DFT results

[DFT-PBEsol] LiCaUF8 [I-4], neutral He interstitial, 33-atom cell: largest shift of a host atom = 0.263 Å
[DFT-r2SCAN] La₃Pt₄Zn₄ [C2/m], neutral lanthanum vacancy (V_La) (12-fold site), supercell size: 33 atoms, reference: pure elements: formation energy = 3.26 eV
[DFT-HSE06] NiIn₆Bi₂ [P6̄2m], (101̄0) face, 6.9 Å thin film: work function = 4.23 eV
[DFT-r2SCAN] ZrCuAl [P6̄m2], (112̄0) face, 6.3 Å thin film: work function = 4.19 eV